Task: estimate the r2SCAN+rVV10 result for a gain peak (mostly the symmetric Si-H stretch of SiH2 bonded to Si) in the infrared difference spectrum (after less before, reacting groups only, field normal to the surface, 20 cm-1 line width) of the step Si2H6(g) → Si2H5* + H* (at the two atoms of one dimer (bare Si and bare Ge)) on clean Si(001)-2×1 (2.4 nm² cell) (remark: the product may have lower forms).
Answer: ν̃_harm 2185 cm⁻¹